## a shorted capacitor of tetragonal (P4mm) PbTiO3 (001) between Ag(001) electrodes, 16 cation planes thick, ending in TiO2 below and PbO above, fcc Ag strained to fit the film, abrupt single-domain model, polarized toward the top interface, planes counted from the interface that the polarization points away from
r²SCAN+rVV10 results
remark: not checked against measurements; the electrode is strained by up to 5.0%
plane-resolved DOS at E = EF in cation plane no. 13: 0.0028 per eV per cation
plane-resolved DOS at E = EF in cation plane no. 14: 0.017 per eV per cation
plane-resolved DOS at E = EF in cation plane no. 15: 0.059 per eV per cation
plane-resolved DOS at E = EF in cation plane no. 16: 0.32 per eV per cation